DFT results

## near-interface Ga vacancy with 2 added H in an amorphous SiO₂/amorphous InGaZnO₄ stack, 2.6 Å into the a-InGaZnO₄ from interface 1
r2SCAN meta-GGA results
remark: one site in one model; shallow levels aren't counted; includes a wider rearrangement of the stack
stable charge with the Fermi level at the VBM of amorphous InGaZnO4: 1 e
stable charge with the Fermi level at the CBM of amorphous InGaZnO4: -1 e

## V_O with added N near the a-Al₂O₃/a-InGaZnO₄ interface, 2.0 Å into the a-Al₂O₃ from interface 2
HSE06 hybrid DFT results
remark: one site in one model; shallow levels aren't counted; its depth differs with its charge
stable charge with the Fermi level at the VBM of amorphous InGaZnO4: 3 e
stable charge with the Fermi level at the CBM of amorphous InGaZnO4: 0.00 e